Computed values

r2SCAN meta-GGA run on Al4LaPd2 (Pnma) finished: calculated band gap = 0.00 eV
r2SCAN+rVV10 run on F8I2Pb5 (R3m) finished: hole mass (in the ab plane) = 1.2 m_e
r2SCAN+rVV10 run on LuCmSe3 (Cmcm) finished: electrons per atom (filled shells, Se 4p) = 4.6, band centre from the valence band top (filled shells, Se 4p) = -2.53 eV
r2SCAN meta-GGA run on GeO2 (Pna21) finished: r2SCAN gap without the coupling = 4.41 eV; vs experiment: GeO2 (rutile, P42/mnm): optical gap 5.35 eV (direct-allowed transition)